DFT results

With r2SCAN+rVV10, we obtain for a shorted capacitor of polar (Pca21) Hf0.5Zr0.5O2 (001) between Cu(111) electrodes (8 cation planes thick, ordered alloy, fcc Cu strained to fit the film, abrupt single-domain model, polarization counted from cubic fluorite, polarized from bottom to top, with one O moved from the film's outermost layer into the electrode at the top interface, one per 79 Å², neutral cell) (remark: not checked against measurements) a vacancy–Zr NN distance in the optimized structure of 2.12 angstrom, a vacancy–O NN distance in the optimized structure of 2.08 angstrom, a vacancy–Hf NN distance in the optimized structure of 2.25 angstrom, a distance from the moved O to the nearest O (after relaxation) of 2.90 Å and a post-relaxation distance between the moved O and the closest Cu of 1.91 angstrom.